Computed values

With transition-state theory on r2SCAN+rVV10, we obtain for tetrakis(dimethylamido)hafnium adsorbed on a full inhibitor layer of acetylacetone (enol) (bound by Hacac → C5H7O2* + H*; 2.6 per nm²), less one molecule per cell, on bare TiSi₂(001) in the C54 phase (1.57 nm² supercell) (remark: not checked against measurements; the slab has a lower form; with estimated vibrations) an activation energy of non-dissociative desorption at 250 °C (Arrhenius) of 2.38 eV, a log10 of the prefactor of molecular desorption in s⁻¹ at 250 °C of 24.1, a log10 k_des (k_des in s⁻¹) for desorption of the intact molecule at 150 °C of -4.3, a log10 k_des (k_des in s⁻¹) for desorption of the intact molecule at 250 °C of 1.2 and a log10 k_des (k_des in s⁻¹) for desorption of the intact molecule at 350 °C of 4.8.
Calculations on the aqueous HO₂⁻ etch step that breaks the Ti-O bond of the TiO₂ model cluster Ti(OH)₃-OTi(OH)₃ but not the etchant's O-O bond (1 M etchant, 3 more waters treated explicitly, bond from the metal to the incoming group forms first) with ωB97M-V/C-PCM//B3LYP-D4 (remark: this method missed its lab check; the metal has fewer neighbors than in many solids, so may react far more easily than its film; the metal may hold too few waters; ωB97M-V's barriers on metals are below measured ones; forms with a further bridge, which can be much lower, were left out) yield a ΔG‡(25 °C, largest rise from reactants or any earlier minimum) of 50.6 kJ mol⁻¹ and a log10 of the reaction rate per bond in 1/s from the Eyring equation at 25 °C with 1 M etchant of 3.9.
Calculations on the gas-phase dissociative ionization e⁻ + ZrCl(OMe)2 → ZrCl(OMe)⁺ + OCH3 + 2 e⁻ with PBE0-D3(BJ)//ωB97X-D3(BJ) (remark: not checked against measurements) yield a thermodynamic threshold energy at 0 K of 11.46 eV.
With DD-PBE0 on HSE06 geometries, we obtain for the Au_Si-N_Si associate in diamond cubic silicon (charge 0, spin 1, about C3v symmetry, nucleus: Si with 4 Si at 2.35 to 2.36 Å, 5.92 Å from the atom with the most spin, mean of 6 alike) (remark: the ground state is unsure) a Voronoi atomic spin population ρ of 0.034 electrons.
With optB86b-vdW on r2SCAN geometries, we obtain for Sn_Ti in titanium trialuminide in I4/mmm, tetragonal (remark: not checked against measurements) a heat of solution of tin (references: bulk Sn and bulk Ti) of 3.09 eV.
Calculations on the reaction C-H* + RuO4 → C-(RuO4·H)* at a full inhibitor layer of (dimethylamino)trimethylsilane (bound by SiMe3(NMe2) + H* → SiC3H9* + C2H7N; 0.7 per nm²) on methylated a-SiO₂ slab modeling SiOCH, bearing 2.8 Si-CH₃ groups and 1.4 OH groups per nm² (cell footprint 1.45 nm², gas pressure set to 10 Pa) with transition-state theory on r2SCAN+rVV10 (remark: not checked against measurements; one patch of a glass that a learned potential made; the slab may have a lower form; with estimated vibrations) yield an Arrhenius activation energy referenced to the adsorbed state at 250 °C of 1.26 eV, a log10 of the forward prefactor in s⁻¹ at 250 °C, with the adsorbed state as the initial state of 11.8, a log10(k/s⁻¹) from the adsorbed state at 250 °C of -0.3, a lg(k_rev/s⁻¹), T = 250 °C of -1.6 and a log10 of forward reaction events per site per second at 250 °C, disregarding the reverse reaction of -6.8.
Calculations on the aqueous equilibrium [WO4]²⁻ + H4SiO4 ⇌ [WO3(H2SiO4)(H2O)]²⁻ (ligand, in any protonation state: silicate) with PBE0-D3(BJ)/SMD//B3LYP-D4 with 12 explicit outer waters (remark: not checked against measurements, and ωB97M-V/SMD's mean absolute error on binding constants is 1.8 log units) yield a log Keq at 25 °C of -10.3.
Calculations on a cluster of 2 W atoms on TiN(111) where the next N layer is replaced in full by NH (lowest-energy non-flat-lying structure) with r2SCAN+rVV10 (remark: an idealized termination) yield a d_min(W-W) in the cluster of 2.27 Å, a nearest-neighbour distance to surface N of 1.98 Å, an overall charge state of the cluster from Bader charge analysis of 0.99 e, a total Hirshfeld spin moment of the cluster of 2.5 μB and a cluster/support interaction energy with the isolated cluster kept at its adsorbed geometry (positive for attraction) of 4.37 eV.
With hybrid DFT (HSE06), we obtain for an As vacancy near where Al₂O₃ meets the cation-terminated (001) face of In₀.₅Ga₀.₅As (at a depth of 7.9 Å in In₀.₅Ga₀.₅As from interface 2 with Al₂O₃, bottom In₀.₅Ga₀.₅As(001) face with cation termination, site with bonds to 2 Ga and 2 In) (remark: one site in one model) a total spin moment in charge state -2 of 1 μB, a shortest distance between neighbouring atoms across the vacancy, Ga-In, charge state -2 of 2.73 Å and a maximum on-site spin moment from Hirshfeld partitioning, on In, charge state -2 of 0.20 μB.
With DFT (r2SCAN), we obtain for the bcc W(110) / FeB-type TiSi(010) junction (from bottom to top, interface supercell of 9:2 surface cells, strain no more than 2.5%, close-packed rows 4° off those of the crystal before) (remark: an idealized interface) a Q_Bader/A of the lower W of -0.8 e/nm² and a net areal Bader charge of the upper TiSi layer of 0.8 e/nm².
With r2SCAN on r2SCAN+rVV10 geometries, we obtain for one H2O molecule in amorphous phase of InGaZnO₄ (remark: not checked against measurements; a learned potential made the glass; for the intact gas, which may also react with the glass; may be too low, as a cell with no path isn't counted; in some cells the gas reacts beyond the saddle) a barrier to permeation (highest point of the easiest path through the glass, relative to the free gas, median from one cell) of 2.83 eV and a barrier to diffusion (highest point of the easiest path through the glass, relative to the lowest site, median from one cell) of 2.99 eV.
Calculations on gaseous Ru(CO)3(CNMe)⁻ (doublet, anion of: tricarbonyl(methyl isocyanide)ruthenium) with ωB97X-D3(BJ) yield a maximum Hirshfeld spin population on a single CO ligand of 0.24 and a Hirshfeld spin population on the methyl isocyanide ligand of 0.10.
With PBE0-D3(BJ)//ωB97X-D3(BJ), we obtain for the electron-induced heterolytic cleavage NClBr₂ → NBr₂⁺ + Cl⁻ in the gas phase (remark: not checked against measurements) a thermodynamic threshold energy at 0 K of 7.62 eV.
Calculations on the reaction Cl(surface) + HF(g) → F(surface) + HCl(g) on Si₀.₅Ge₀.₅(100)-2×1 with one Cl per dimer atom, post-replacement of 4.9 Cl/nm² with F (1.23 nm² surface cell) with HSE06//r2SCAN+rVV10 (remark: r2SCAN+rVV10 missed its lab check on metals; a rebuilt layer, which a real surface needn't reach; one random arrangement of the alloy) yield a cumulative average reaction energy up to this coverage, starting from zero of -0.08 eV and an incremental reaction energy, averaged from 3.3 per nm² up to this coverage of 0.16 eV.
With LAK on r2SCAN geometries, we obtain for an O atom (bonded to 2 In and 1 Ga at 1.91 to 2.19 Å) in amorphous In-Ga-Zn oxide (In:Ga:Zn = 4:2:3) (defect-free, quenched sample 6) (remark: such values missed their lab check; a learned potential made the glass) a ¹⁷O NMR quadrupolar coupling parameter C_Q of 4.26 MHz.
Calculations on one Na atom on free-standing pristine monolayer 1H-MoS2, at 2% biaxial tension with RPBE on r2SCAN+rVV10 geometries (remark: the same calculation in r2SCAN+rVV10 missed its lab check) yield a binding energy at the global-minimum site with respect to the free atom, positive if bound of 1.18 eV and an ETS − E_free atom for penetration through the sheet of 5.74 eV.
Calculations on an O atom (bonded to 3 In at 2.01 to 2.22 Å) in amorphous In-Ga-Zn-O (In:Ga:Zn = 10:1:1) (sample 4, generated by quenching, no defect introduced) with DFT (r2SCAN) (remark: such values missed their lab check; a learned potential made the glass) yield a ¹⁷O NMR quadrupolar coupling parameter C_Q of 3.81 MHz and an asymmetry parameter η of the electric field gradient tensor of 0.72.
Calculations on AuLa in Pnma, orthorhombic (relaxed using the r2SCAN functional, b the shortest axis and a the longest) with LAK yield a G/A (ballistic) across (111) of 0.307 ×10¹⁵ S/m².
With rev-vdW-DF2, we obtain for the step MoO₂Cl₂* + Si* → MoO₂Cl* + SiCl* on Mo₅Si₃(110) with Si termination (remark: this method missed its lab check; a lower minimum lies just before the saddle) an E_act vs. separately adsorbed reactants of 0.53 eV.
With scalar-relativistic r2SCAN, we obtain for an isolated pair of neutral Se atoms (lowest electronic state found, relative to the separate atoms) (remark: not checked against measurements) a two-body interaction energy at 2 Å separation of -3.452 eV.
With r2SCAN with spin–orbit coupling + Boltzmann transport with a constant relaxation time, we obtain for Y5Si3 in P63/mcm (r2SCAN structure) (remark: the same calculation in r2SCAN missed its lab check on Hall coefficients for a constant mean free path) a low-field Hall coefficient R0 for H ∥ a at T = 295 K of -20.0 ×10⁻¹⁰ m³/C, a weak-field ordinary Hall constant at 295 K for a c-axis field (positive if hole-like) of -33.5 ×10⁻¹⁰ m³/C and a 295 K ordinary Hall coeff. (low field, avg. over directions, − for electrons, + for holes) of -24.5 ×10⁻¹⁰ m³/C.
Calculations on an O atom (bonded to 3 In and 1 Ga; 2.60 Å from the defect) at an O vacancy holding two H (charge +2; as one H on metal and a hydroxyl; the missing O was bonded to 3 In and 1 Zn; nearest metals Zn at 1.8 Å, In at 2.1 Å, In at 2.4 Å, In at 2.4 Å and Ga at 3.8 Å) in amorphous In-Ga-Zn-O (In:Ga:Zn = 2:1:1) with HSE06 on r2SCAN geometries (remark: such values missed their lab check; a learned potential made the glass) yield a ¹⁷O NMR quadrupolar coupling parameter C_Q of 2.47 MHz.
Calculations on gaseous SiF4 (name: silicon tetrafluoride) with CCSD(T)//ωB97X-D3(BJ) (remark: the ion is at best metastable) yield an AEA of -0.51 eV.
With ωB97M-V/SMD//B3LYP-D4, we obtain for the intermediate in the aqueous cleavage of the Si-Br bond of SiH2(SiH3)-Br (a cluster model of silicon after a halogen's etch) by water (helped by HF) (3 further explicit waters, etchant at 1 mol/L, associative path; at this point: adduct) a Wiberg bond index of the Si–Br bond to the leaving group of 0.30, a central Si atomic charge (IAO) of 0.70 e, an IAO partial charge of the leaving bromine atom of -0.67 e and a bond order (Wiberg) of the new Si–O linkage of 0.48.